Simulation summary

crystal  case  theory  remark  result
interstitial oxygen near the interface between amorphous Al<sub>2</sub>O<sub>3</sub> and the underlying amorphous InGa<sub>3</sub>Zn<sub>2</sub>O<sub>8</sub>  1.9 Å into the amorphous InGa3Zn2O8 from interface 1, bonded to 2 Ga + 1 Zn at charge +1, bonded to 1 Ga + 1 In + 1 Zn at charge -2  HSE06  one site in one model; includes a wider rearrangement of the stack; the defect moves or rebonds away from this site; not converged with the cell's size; this method missed its lab check  trap energy E<sub>T</sub> − E<sub>V</sub> for the 0/-2 transition, with respect to the a-InGa<sub>3</sub>Zn<sub>2</sub>O<sub>8</sub> valence band 1.79 eV; trap depth below the conduction band of amorphous InGa<sub>3</sub>Zn<sub>2</sub>O<sub>8</sub>, 0/-2 transition 1.07 eV; trap energy E<sub>T</sub> − E<sub>V</sub> for the 0/-2 transition, with respect to the a-Al<sub>2</sub>O<sub>3</sub> valence band 1.54 eV; trap depth below the conduction band of amorphous Al<sub>2</sub>O<sub>3</sub>, 0/-2 transition 3.90 eV
interstitial O near the interface of amorphous HfO2 on amorphous InGa3Zn2O8  1.0 Å into the amorphous InGa3Zn2O8 from interface 2, bonded to 1 Hf + 1 In + 2 O at charge +2, bonded to 2 Hf + 1 In at charge -2  TASK  one site in one model; a metastable level in HSE06; the glass itself may hold the carrier; the defect moves or rebonds away from this site; the same calculation in HSE06 missed its lab check  trap energy E<sub>T</sub> − E<sub>V</sub> for the 0/-1 transition, with respect to the a-InGa<sub>3</sub>Zn<sub>2</sub>O<sub>8</sub> valence band 2.01 eV